Computed values

We ran DFT-HSE06 on a Ga vacancy with added H near the interface of amorphous Al2O3 on amorphous InGa3Zn2O8 (in the amorphous InGa3Zn2O8, 2.2 Å away from interface 1) (remark: one site in one model; includes a wider rearrangement of the stack; not checked against measurements) and found that its binding energy (positive if bound) relative to interstitial H 5.5 Å into the amorphous InGa3Zn2O8 (Fermi level at mid-gap of amorphous InGa3Zn2O8) is 0.24 eV.